Computed values

the Ta-W-Ni compound Ta<sub>3</sub>W<sub>2</sub>Ni (Cmmm, orthorhombic) was studied in MACE-MPA-0 (machine-learned potential) (remark: without LO-TO splitting), where its top optical phonon equals 168 cm-1.
Fe7 O12 Si2 (C2/c, monoclinic) was studied in DFT-r2SCAN, where its density of states within about 0.4 eV of the Fermi level equals 0.290 states/eV per atom and its largest spin moment on one atom equals 3.816 μB.
Within HISS, Ag6Ge2O7 (P21) is found to have a computed smallest direct gap of 2.140 eV.
Within SevenNet-l3i5 (machine-learned potential), Cd4 O1 S3 (Pmn2<sub>1</sub>, orthorhombic) (+1.5% uniaxial strain along [100]) is found to have an energy relative to the unstrained cell of 0.748 meV/atom and a uniaxial stress, positive in tension of 0.680 GPa.
Within optB88-vdW, CSe2 (Pa-3) is found to have a bulk modulus of 11 GPa.
Hf1 S1 Te5 Zr2 (Cm, monoclinic) was studied in r2SCAN+rVV10, where its density of states within about 0.2 eV of the Fermi level equals 0.177 states/eV per atom.
Ti3MoAl2 (Cmmm) was studied in OFR2 (remark: doubtful: it includes the strain energy of another functional's geometry), where its energy of formation equals -0.39 eV/atom.
Cs2 Ge1 I4 (I4/mmm, tetragonal) was studied in PET-OMAD-S (machine-learned potential), where its bulk modulus equals 14 GPa.
RbH2I (Pmmn) was studied in r2SCAN+D3(BJ) (remark: doubtful: it relaxed to a cell whose proportions differ from the given one's by over 8%), where its hole mass (harmonic mean over directions) equals 1.844 m_e.
Ba2Se4Tc (I4/mmm) (+1.2% biaxial strain in the (100) plane) was studied in DFT-r2SCAN, where its volume equals 28.5 Å³/atom.
C<sub>10</sub>H<sub>2</sub>CuF<sub>12</sub>O<sub>4</sub> (P-1, triclinic) (at 4 GPa) was studied in PBEsol+DMFT, where its largest lasting moment of a d shell in the paramagnet equals 0.829 μB and its largest instantaneous moment of a d shell equals 0.931 μB.
Within PET-MAD-S 1.6 (machine-learned potential), CdHfN2 (I41/amd) is found to have a shear modulus (Hill average) of 93.90 GPa, a Young's modulus (Hill average) of 241.0 GPa, an elastic constant C11 of 370.1 GPa, an elastic constant C12 of 177.2 GPa, an elastic constant C13 of 128.4 GPa and an elastic constant C33 of 188.8 GPa.
Within DFT-HSE06, the hafnium tantalum vanadium oxide HfTa<sub>2</sub>VO<sub>8</sub> (C222, orthorhombic) (at 6 GPa) is found to have a net moment of 0.24 μB/atom.
C<sub>17</sub>H<sub>22</sub>B<sub>10</sub> (P-1, triclinic) (at 4 GPa) was studied in r2SCAN+D3(BJ), where its longest distance from H to its first shell of neighbours equals 1.181 Å and its change in volume equals -16.14 %.
Within DFT-HSE06, Ba3SrSn2O8 (Amm2) is found to have a computed band gap of 4.47 eV.
Hf3SiO (Cmcm) (at 4.5 GPa) was studied in DFT-r2SCAN, where its lattice constant a equals 3.403 Å, its lattice constant b equals 10.85 Å, its lattice constant c equals 8.305 Å, its density equals 12.56 g/cm³, its mean distance to the nearest neighbour equals 2.326 Å and its shortest distance from Si to its first shell of neighbours equals 2.634 Å.